{"compound": "H interstitial in low-density amorphous InGaZnO4 (5.53 g/cm³)", "system": "168-atom sample no. 4", "method": "HSE06 + transition-state theory with r2SCAN prefactors", "remark": "a learned potential made the glass; the activation energy is too high, to judge by measurements; corrected for the glass's own relaxation", "log10 of the defect's diffusivity in cm²/s (at 100 °C, Fermi level at the conduction band minimum, with trapping at charge -1)": -19.3}
{"compound": "a-InGaZnO (In:Ga:Zn = 1:4:1)", "system": "Ga atom (bonded to 5 O; 3.88 Å from the defect) at an O vacancy holding one H (charge +1; as H on metal; the missing O was bonded to 1 In, 1 Ga and 2 Zn; nearest metals Zn at 1.9 Å, Zn at 1.9 Å, In at 2.2 Å, Ga at 2.5 Å and Ga at 3.6 Å)", "method": "r2SCAN", "remark": "not checked against measurements; a learned potential made the glass; without the cell's charged background, about 0.2 eV higher per unit of positive charge; with the core hole its sign may differ", "initial-state Ga 1s binding-energy shift (relative to its element's mean in the defect-free film) [eV]": 0.27, "initial-state Ga 1s binding-energy shift (relative to the same atom without the defect) [eV]": 0.14}
{"compound": "TaAl3", "space_group": "I4/mmm", "system": "D022 structure, in compression along [100], other stresses relaxed", "method": "r2SCAN", "true compressive stress (at 11% compressive strain) [GPa]": 21.4, "true compressive stress (at 11.6% compressive strain) [GPa]": 21.4, "true compressive stress (at 12% compressive strain) [GPa]": 21.3, "true compressive stress (at 12.5% compressive strain) [GPa]": 21.0, "true compressive stress (at 13% compressive strain) [GPa]": 20.3, "true compressive stress (at 14% compressive strain) [GPa]": 16.7}
{"compound": "orthorhombic ReAl6", "space_group": "Cmcm", "system": "0.2 at.% excess Re", "method": "r2SCAN + transition-state theory with r2SCAN vibrations", "remark": "this method missed its lab check on diffusion in compounds; a lower path may exist", "Arrhenius activation energy at 300 °C of the net-transport (not tracer) diffusivity of Re (along a) [eV]": 2.32, "log10 of the net-transport (not tracer) diffusivity of Re in cm²/s at 100 °C (along a)": -34.0, "log10 of the net-transport (not tracer) diffusivity of Re in cm²/s at 300 °C (along a)": -23.1, "log10 of the net-transport (not tracer) diffusivity of Re in cm²/s at 400 °C (along a)": -20.0, "prefactor of the net-transport (not tracer) diffusivity of Re (along a) [cm²/s]": 0.002, "activation volume of the net-transport (not tracer) diffusivity of Re (along a) [atomic volumes]": -0.26}
{"compound": "zincblende BN", "system": "O-C pair (O_{N}–C_{N}), charge +1, spin 1/2, about C1 symmetry, nucleus: C with 4 B at 1.53 to 1.72 Å, part of the defect and with the most spin", "method": "DD-PBE0 on HSE06 geometries", "isotropic ¹³C hyperfine coupling a [MHz]": 10.2, "axial ¹³C hyperfine coupling b (A∥ = a + 2b) [MHz]": 41.4, "net spin on the atom (in its Voronoi cell) [electrons]": 0.351}
{"compound": "first intermediate in the aqueous oxidation of the Si-Si bond of Si(OH)3-Si(SiH3)3 (a cluster model of silicon) by peracetic acid", "system": "3 further explicit waters, etchant at 1 mol/L, multistep oxidation; at this point: adduct", "method": "ωB97M-V/SMD//B3LYP-D4", "Si-Si Wiberg bond order (bond to the leaving group)": 0.79, "intrinsic atomic orbital charge on the central Si [e]": 1.56, "intrinsic atomic orbital charge on the leaving Si [e]": -0.26}
{"compound": "triclinic ordered GeSe0.75S0.25", "space_group": "P-1", "system": "Mn interstitial defect (Mn_{i}), an ordered alloy", "method": "r2SCAN+rVV10", "remark": "a lower state may be missing", "unpaired electrons (charge +2)": 5, "unpaired electrons (charge +1)": 4, "unpaired electrons (charge 0)": 3, "local moment on the Mn atom (charge +2, in its PAW sphere) [μB]": 4.22, "local moment on the Mn atom (charge +1, in its PAW sphere) [μB]": 3.82, "local moment on the Mn atom (charge 0, in its PAW sphere) [μB]": 3.68}
{"compound": "ferroelectric NbLiO3", "space_group": "R3c", "system": "Ag incorporated on the Li sublattice (Ag_{Li})", "method": "DD-RSH-CAM", "remark": "a less sure level; less sure for a partly filled d or f shell", "transition level above valence band (+4/+3) [eV]": 1.24, "transition level below conduction band (+4/+3) [eV]": 4.96, "transition level above valence band (+3/+2) [eV]": 1.63, "transition level below conduction band (+3/+2) [eV]": 4.56}